Computed values

When the etch step (*O)SiF3 + HF(g) + iPrOH(g) → *OH + CH3(CH(CH3)(OH))(g) + SiF4(g) (HF breaking the last Si-O back bond, with iPrOH as the proton's relay; once the site has reacted with 1 HF) on α-quartz SiO2(0001) with 9.7 geminal silanols per nm² (1.44 nm² cell) is calculated with RPBE//r2SCAN+rVV10 (remark: not checked against measurements), the pre-reaction coadsorption energy of both molecules, negative when bound is -0.62 eV, the E_rxn, isolated reactants to isolated products is -1.08 eV, the final-state energy before desorption, relative to the separated reactants is -0.08 eV and the E_des,total (both gaseous products) is -1.00 eV.